First-principles data

Na2ZnMnCl6 (space group R3) (using the Na2CdMnCl6 cell parameters) was studied in PBEsol, where its maximum local spin moment equals 4.418 μB, its MAE per atom (> 0 for easy axis) equals -0.001 meV atom⁻¹, its MAE per unit volume (positive for easy-axis anisotropy) equals -0.004 MJ/m³ and its orbital part of the moment on the most strongly magnetic element equals 0.003 μB.
Cd6S5Se (space group R3m) (at 1 gigapascals) was studied in r2SCAN, where its orientationally averaged effective hole mass (harmonic average) equals 0.431 m_0.
AgNiRhCl6 (space group P-31m) (using the KNiRhCl6 cell parameters) was studied in r²SCAN+rVV10, where its calculated band-gap energy equals 1.2 eV.
Within LDA, Sn2ZrSeTe5 (space group P3m1) (remark: doubtful: it includes the strain energy of another functional's geometry) is found to have an E_f of -0.4 eV atom⁻¹.